First-principles data

Task: estimate the GFN1-xTB (tight binding) result for GaAlP2 (P3m1).
Answer: shear modulus (Hill average) 38.07 GPa, Young's modulus (Hill average) 96.45 GPa, elastic constant C11 124.4 GPa, elastic constant C12 47.39 GPa, elastic constant C13 32.82 GPa and elastic constant C33 145.5 GPa

Q: What does PET-MAD-S 1.6 (machine-learned potential) give for ordered ZnS$_{0.2}$Te$_{0.8}$ (R3m, rhombohedral)?
A: The shear modulus (Hill average) is 25.49 GPa, the Young's modulus (Hill average) is 65.50 GPa, the elastic constant C11 is 88.52 GPa, the elastic constant C12 is 33.09 GPa, the elastic constant C13 is 28.55 GPa and the elastic constant C33 is 99.08 GPa.

Q: What does PET-OMAD-S (machine-learned potential) give for zinc-blende Sn$_{0.5}$Ge$_{0.5}$?
A: The shear modulus (Hill average) is 25.37 GPa, the Young's modulus (Hill average) is 64.95 GPa, the elastic constant C11 is 72.27 GPa, the elastic constant C12 is 37.59 GPa and the elastic constant C44 is 32.75 GPa.

Task: estimate the rigid-ion Morse (force field) result for CaNiO2 (R-3m) (remark: doubtful: it relaxed to a cell whose proportions differ from the given one's by over 8%).
Answer: shear modulus (Hill average) 71.99 GPa, Young's modulus (Hill average) 185.4 GPa, elastic constant C11 217.1 GPa, elastic constant C12 107.4 GPa, elastic constant C13 99.53 GPa and elastic constant C33 264.2 GPa

Task: estimate the EAM (force field) result for Co$_{2}$Fe$_{3}$Pd (P$\bar{3}$m1, trigonal).
Answer: shear modulus (Hill average) 62.43 GPa, Young's modulus (Hill average) 168.3 GPa, elastic constant C11 305.1 GPa, elastic constant C12 137.5 GPa, elastic constant C13 110.1 GPa and elastic constant C33 336.9 GPa

Q: What does MACE-MPA-0 (machine-learned potential) give for BaPbHf2O6 (P4/mmm)?
A: The shear modulus (Hill average) is 90.05 GPa, the Young's modulus (Hill average) is 229.3 GPa, the elastic constant C11 is 308.9 GPa, the elastic constant C12 is 101.7 GPa, the elastic constant C13 is 96.03 GPa and the elastic constant C33 is 309.0 GPa.

Q: What does PET-OMat-S (machine-learned potential) give for Pt2Co3AgAl6 (P-3m1)?
A: The shear modulus (Hill average) is 42.44 GPa, the Young's modulus (Hill average) is 116.6 GPa, the elastic constant C11 is 246.2 GPa, the elastic constant C12 is 120.0 GPa, the elastic constant C13 is 96.67 GPa and the elastic constant C33 is 259.5 GPa.

Task: estimate the PET-OMAD-S (machine-learned potential) result for zinc-blende SnC (F-43m).
Answer: shear modulus (Hill average) 80.37 GPa, Young's modulus (Hill average) 199.4 GPa, elastic constant C11 198.8 GPa, elastic constant C12 92.60 GPa and elastic constant C44 106.1 GPa